Computed values

Formula & Theory & Remark & Log10 of the forward rate constant in s⁻¹ (200 °C, per site at unit coverages) & Log10 of the forward rate constant in s⁻¹ (300 °C, per site at unit coverages) & Log10 of the forward rate constant in s⁻¹ (400 °C, per site at unit coverages) & Log10 of the backward rate constant in s⁻¹ (300 °C, per site at unit coverages) \\
\hline
surface reaction RuF5(ads) + AlH3(ads) → AlH3F(ads) + RuF4(ads) on Ru(0001) & harmonic transition-state theory on optB88-vdW//rev-vdW-DF2 & the same calculation in rev-vdW-DF2 missed its lab check on barriers & 10.8 & 11.2 & 11.4 & -9.2 \\